{"compound": "BaHo2O5Pd", "space_group": "P4/mbm", "system": "(101) slab, 4.3-Å-thick slab", "method": "GGA-PBEsol", "surface energy [J/m²]": 1.18}
{"compound": "Al3Nb2Rh", "space_group": "P63/mmc", "system": "(10-10) slab, 13.5-Å-thick slab", "method": "r²SCAN", "surface energy [J/m²]": 1.99}
{"compound": "AgPd5Sc4", "space_group": "P4/mmm", "system": "(110) slab, 4.7-Å-thick slab", "method": "r²SCAN", "surface energy [J/m²]": 1.23}
{"compound": "Al4Cu7Ga", "space_group": "P-1", "system": "(001) slab, 19.0-Å-thick slab", "method": "GGA-PBEsol", "surface energy [J/m²]": 1.20}
{"compound": "NiTa", "space_group": "P4/nmm", "system": "(001) slab, 5.8-Å-thick slab", "method": "HSE", "remark": "doubtful: it includes the strain energy of another functional's geometry", "surface energy [J/m²]": 3.90}
{"compound": "Co5NiRu", "space_group": "R3m", "system": "(11-20) slab, 5.0-Å-thick slab", "method": "GGA-PBEsol", "surface energy [J/m²]": 2.80}
{"compound": "Al5P2Sb3", "space_group": "R3m", "system": "(11-20) slab, 4.2-Å-thick slab", "method": "HSE", "surface energy [J/m²]": 0.50}
{"compound": "wolframite NiO4W", "system": "(010) slab, 5.6-Å-thick slab", "method": "r²SCAN", "remark": "not the ground state", "surface energy [J/m²]": 1.01}